{"compound": "methanol on the bare TaC(100) surface", "system": "coverage 0.78 × 10¹⁴ cm⁻², molecular state", "method": "vdW-DF2", "shortest bond from adsorbate O to surface Ta [Å]": 2.39}